Simulation summary

According to r²SCAN, GeSi$_3$O$_8$ (space group Cmmm) has an incompressibility of 296 GPa.
At the PET-OMAD-S (machine-learned potential) level, Cd$_8$Se$_5$Te$_3$ (space group P3m1) shows an E$_{form}$ of -0.48 eV per atom.